Within DFT-HSE06, MnPd5Sb [P4/mmm] is found to have a magnetization M of 0.67 μB/atom. CoGaInO6Sc [No. 146] was studied in DFT-r2SCAN, where its formation energy per atom equals -2.20 eV/atom.